Calculated properties

413 MAX phase AlTi4N3, +3.6% shear strain between [1-100] and [11-20]
functional: GFN1-xTB (tight binding)
energy relative to the unstrained structure: 3.964 meV/atom
shearing stress: 3.482 GPa

HfTi3CN3 (P4/mmm, No. 123), +3% uniaxial strain along [110]
functional: PET-OMat-S (machine-learned potential)
energy relative to the unstrained structure: 10.88 meV/atom
uniaxial tensile stress (negative in compression): 11.24 GPa

Sc2ZrTaN4 (scandium zirconium tantalum nitride) (P2/m, No. 10), +2.25% uniaxial strain along [001], other dimensions held
functional: PET-OMat-S (machine-learned potential)
energy relative to the unstrained structure: 7.278 meV/atom
uniaxial tensile stress (negative in compression): 8.973 GPa

Zr2NbSi2 (zirconium niobium silicide) (P4/mbm, No. 127), -3.6% uniaxial strain along [110]
functional: MACE-MPA-0 (machine-learned potential)
energy relative to the unstrained structure: 18.10 meV/atom
uniaxial tensile stress (negative in compression): -9.055 GPa

hexagonal GeO2, -0.75% uniaxial strain along [1-100]
functional: r2SCAN meta-GGA
energy relative to the unstrained structure: 0.226 meV/atom
uniaxial tensile stress (negative in compression): -0.391 GPa

fcc Au, +2.4% uniaxial strain along [110], other dimensions held
functional: EAM (force field)
energy relative to the unstrained structure: 6.131 meV/atom
uniaxial tensile stress (negative in compression): 4.651 GPa

Co-Cu-Al compound CoCu2Al4 (C2/m, No. 12), +3% biaxial strain in the (001) plane, other dimensions held
functional: EAM (force field)
remark: doubtful: it relaxed to a cell whose proportions differ from the given one's by over 8%
energy relative to the unstrained structure: 18.59 meV/atom
mean in-plane normal stress in the tension-positive convention: 6.576 GPa

TiSnPtS6 (titanium tin platinum sulfide) (R3, No. 146), +2% biaxial strain in the (0001) plane
functional: DFT-LDA
remark: doubtful: it relaxed to a cell whose proportions differ from the given one's by over 8%
energy relative to the unstrained structure: 6.956 meV/atom
mean in-plane normal stress in the tension-positive convention: 2.413 GPa

Ag7Cu (R-3m), -2% biaxial strain in the (0001) plane
functional: r2SCAN meta-GGA
remark: doubtful
energy relative to the unstrained structure: 8.295 meV/atom

hexagonal GaInO3, +0.75% shear strain between [1-100] and [0001]
functional: SevenNet-l3i5 (machine-learned potential)
energy relative to the unstrained structure: 0.182 meV/atom
shearing stress: 0.651 GPa

Ga2CdZnCu2S6 (P1, No. 1), -1.2% biaxial strain in the (001) plane
functional: PET-OMAD-S (machine-learned potential)
energy relative to the unstrained structure: 2.578 meV/atom
mean in-plane normal stress in the tension-positive convention: -1.804 GPa

Ru-Co-Ni-Al compound RuCo2NiAl4 (P4/mmm, No. 123), +1.2% biaxial strain in the (100) plane
functional: r2SCAN meta-GGA
remark: doubtful
energy relative to the unstrained structure: 3.728 meV/atom
mean in-plane normal stress in the tension-positive convention: 4.055 GPa

AuIn2 (Fm-3m), +3.6% shear strain between [001] and [110]
functional: HISS
remark: doubtful
energy relative to the unstrained structure: 3.177 meV/atom

β-Ge3N4, +3.6% shear strain between [1-100] and [11-20]
functional: MACE-MPA-0+D3(BJ) (machine-learned potential)
energy relative to the unstrained structure: 2.367 meV/atom
shearing stress: 1.915 GPa

MgAl2O4 (magnesium aluminum oxide) (R3m, No. 160), -2.4% uniaxial strain along [11-20]
functional: PET-OMat-S (machine-learned potential)
energy relative to the unstrained structure: 4.856 meV/atom
uniaxial tensile stress (negative in compression): -6.747 GPa

Nb-V-Mo compound Nb4V2Mo3 (P-3m1, No. 164), -1% biaxial strain in the (0001) plane
functional: DFT (PBEsol)
remark: doubtful
energy relative to the unstrained structure: 2.164 meV/atom

Bi8Te3 (bismuth telluride) (R-3m, No. 166), -1.5% biaxial strain in the (0001) plane
functional: MACE-MPA-0 (machine-learned potential)
energy relative to the unstrained structure: 2.175 meV/atom
mean in-plane normal stress in the tension-positive convention: -0.644 GPa

Fe5Co2Ni5 (C2/m), +3.38% shear strain between [010] and [001]
functional: MACE-MPA-0 (machine-learned potential)
energy relative to the unstrained structure: 4.863 meV/atom
shearing stress: 4.037 GPa

CaSiF6 (R-3), +2% uniaxial strain along [0001]
functional: DFT (PBEsol)
remark: doubtful: the pseudopotential, basis or grid may have caused an error
energy relative to the unstrained structure: 0.846 meV/atom

Mn2Co21B6 (Fm-3m), +1.5% biaxial strain in the (001) plane, other dimensions held
functional: PET-OMat-S (machine-learned potential)
energy relative to the unstrained structure: 5.800 meV/atom
mean in-plane normal stress in the tension-positive convention: 6.140 GPa

Fe-Co-Ni compound Fe2Co5Ni (I4/mmm, No. 139), -1% uniaxial strain along [001]
functional: DFT (PBEsol)
energy relative to the unstrained structure: 0.517 meV/atom
uniaxial tensile stress (negative in compression): -1.418 GPa

wurtzite CdO (P63mc, No. 186), +2% uniaxial strain along [11-20]
functional: PET-OMat-S (machine-learned potential)
energy relative to the unstrained structure: 1.180 meV/atom
uniaxial tensile stress (negative in compression): 1.090 GPa

V2CrSi6 (vanadium chromium silicide) (C222, No. 21), +3% biaxial strain in the (100) plane
functional: r2SCAN meta-GGA
remark: doubtful
energy relative to the unstrained structure: 31.14 meV/atom

Pb4MgSSe4 (I4/m, No. 87), -0.5% biaxial strain in the (001) plane
functional: PET-OMAD-S (machine-learned potential)
energy relative to the unstrained structure: 0.578 meV/atom
mean in-plane normal stress in the tension-positive convention: -0.714 GPa